First-principles data

- AlSCl (P2₁/m, No. 11), neutral Cl vacancy, 48-atom cell: optB88-vdW total spin moment ms of the cell 1 μB, largest local magnetic moment (spin contribution) 0.673 μB
- CsK2ScP2O8 (P-3m1), Sr substituting for K, 1 in 4: MVS (remark: doubtful) total spin moment ms of the cell 1 μB
- ordered In₀.₂₅Al₀.₇₅P₀.₅As₀.₅ (Amm2, No. 38), neutral As vacancy (next to 4 Al), 32-atom cell: LAK total spin moment ms of the cell 1 μB, largest local magnetic moment (spin contribution) 0.087 μB
- LuLi₂KSb₂ (P-3m1, No. 164), Hf substituting for Lu, 1 in 4: rMS-RPBEl total spin moment ms of the cell 1 μB, largest local magnetic moment (spin contribution) 0.416 μB
- ordered In₀.₄Al₀.₆P₀.₆Sb₀.₄ (R3m, No. 160), Cd substituting for In (next to 1 P and 3 Sb), 1 in 8: DFT-PBEsol (remark: doubtful: the moment doesn't fit the electron count, so bands are partly filled on this k-mesh) total spin moment ms of the cell 0.609 μB, largest local magnetic moment (spin contribution) 0.074 μB
- Sr₆CSeCl₆ (P4/mmm, No. 123), neutral Cl vacancy (site 1 of 3), 28-atom cell: vdW-DF2 (remark: doubtful: the moment doesn't fit the electron count, so bands are partly filled on this k-mesh) total spin moment ms of the cell 1.122 μB, largest local magnetic moment (spin contribution) 0.062 μB
- tetragonal rutile SnO₂, Ru substituting for Sn, 1 in 8: BEEF-vdW total spin moment ms of the cell 2 μB, largest local magnetic moment (spin contribution) 1.444 μB
- Ca4O3F2 (C2/m), Cl substituting for O (6-fold site), 1 in 9: DFT-PBEsol (remark: doubtful: two programs disagree under PBEsol) total spin moment ms of the cell 0.926 μB
- BaTiAs2O8 (P-3), Cl substituting for O (4-fold site), 1 in 24: PBEsol+SOC total spin moment ms of the cell 1 μB, largest local magnetic moment (spin contribution) 0.216 μB, largest orbital moment magnitude on any atom 0.001 μB
- KNaTl2Br4 (P2/m), Pb substituting for Tl (site 1 of 2), 1 in 8: TASK total spin moment ms of the cell 0.986 μB, largest local magnetic moment (spin contribution) 0.308 μB
- Ca2SnO4 (Pbam), Na substituting for Sn, 1 in 4: DFT (r2SCAN) total spin moment ms of the cell 3 μB
- chalcopyrite AgGaS2 (I-42d), Nb substituting for Ga, 1 in 8: DFT-PBEsol total spin moment ms of the cell 1.926 μB, largest local magnetic moment (spin contribution) 1.007 μB
- Al₂Zn₃Se₆ (R3, No. 146), Bi substituting for Se (site 1 of 4), 1 in 24: EV93 total spin moment ms of the cell 0.986 μB, largest local magnetic moment (spin contribution) 0.277 μB
- ordered YSc₁.₅In₁.₅N₄ (Cmm2, No. 35), C substituting for N (next to 1 In, 3 Sc and 2 Y), 1 in 16: DFT-PBEsol total spin moment ms of the cell 1 μB, largest local magnetic moment (spin contribution) 0.420 μB
- ilmenite-type ZnTiO3 (R-3), Pd substituting for Zn, 1 in 8: DFT-PBEsol total spin moment ms of the cell 2 μB, largest local magnetic moment (spin contribution) 1.134 μB
- MgLa2GeO6 (R-3), W substituting for La, 1 in 6: PBEsol+SOC total spin moment ms of the cell 2.92 μB, largest local magnetic moment (spin contribution) 2.036 μB, largest orbital moment magnitude on any atom 0.250 μB